{"formula": "AsAu3Sr2", "sg": "Imm2", "xc": "r2SCAN+rVV10, for the best-conducting or the mean polarisation", "photon energy at which the imaginary part of the interband dielectric function reaches 1 (highest-conductivity polarization or polarization average) [eV]": 0.35}
{"formula": "Bi25FeO40", "sg": "P23", "xc": "r2SCAN+U", "remark": "the magnetic order is undecided", "site magnetic moment (max.) [Bohr magnetons]": 3.77, "saturation magnetization [T]": 0.05, "lowest energy among non-FM spin configurations, referenced to FM [meV per magnetic atom]": 0.0}
{"formula": "Ag5Au4Sn", "sg": "P-1", "xc": "Meep, on r2SCAN", "polarization extinction ratio (PER) of the wire grid at 193 nm [dB]": 12.6, "wire-grid transmittance T at λ = 193 nm [%]": 24}
{"formula": "monoclinic As2Co", "xc": "r²SCAN", "max. principal κL (300 K, BTE, r2SCAN) [W/m-K]": 31.00, "relative increase in r²SCAN κ_lat at room temperature on removing phonon-isotope scattering [%]": 0}
{"formula": "cubic MgO6Pb2W", "xc": "r2SCAN with the gap of HSE06, with independent particles", "max. principal RI (λ = 450 nm)": 2.65}
{"formula": "1T-Se2Ti", "xc": "r2SCAN+D4", "net spin moment [μB per atom]": 0.0}
{"formula": "(311) Cu3Te4Ti surface", "sg": "P-43m", "xc": "GGA-PBEsol", "γ_surf [J m-2]": 0.6}
{"formula": "murchisite (Cr5S6)", "sg": "P-31c", "case": "(2-1-12) surface", "xc": "r²SCAN", "work function [eV]": 4.7}
{"formula": "O8Sr2Ti3", "sg": "C2/m", "xc": "HSE", "calculated smallest direct gap [eV]": 4.71, "calculated fundamental gap including spin–orbit effects [eV]": 4.55, "crystallographic density Dx [g/cm^3]": 4.31, "energy relative to competing phases [meV atom⁻¹]": 29}
{"formula": "CuLuO2", "sg": "R-3m", "xc": "DD-RSH-CAM with spin-orbit coupling", "calculated E_gap [eV]": 4.8}
{"formula": "AlCuGeS4", "sg": "I-4", "case": "gap: own, wavelength: 193, thickness: 500", "xc": "r2SCAN with independent particles and r2SCAN's gap, at long wavelengths", "index of refraction n(λ → ∞) at the independent-particle level": 2.57, "zero-frequency birefringence at the independent-particle level": 0.018}
{"formula": "Cs2CdSnTe4", "sg": "I-42m", "case": "temperature: 300", "xc": "HSE", "κL along c at room temperature (HSE06, phonon BTE) [W/m-K]": 1.09}